* S3TeTi4 (#187): PET-MAD-S 1.6 (machine-learned potential) shear modulus (Hill average) 65.44 GPa, Young's modulus (Hill average) 165.4 GPa, elastic constant C11 165.4 GPa, elastic constant C12 58.01 GPa, elastic constant C13 112.2 GPa, elastic constant C33 198.2 GPa
* δ′-NTi2 (#141), (001)-oriented surface, 4.4 Å thick: optB86b-vdW (remark: doubtful: it includes the strain energy of another functional's geometry) surface energy 2.02 J/m²
* CdMgTe3Zn (#156), (11-20)-oriented surface, 9.1 Å thick: PBE+D3 (remark: doubtful: it includes the strain energy of another functional's geometry) surface energy 0.37 J/m²
* rutile-type ZrO2 (P42/mnm), (001) surface, 4.8 Å film: GGA-PBE electron affinity 1.94 eV [measured: ZrO2 (phase not stated): electron affinity = 2.5 eV]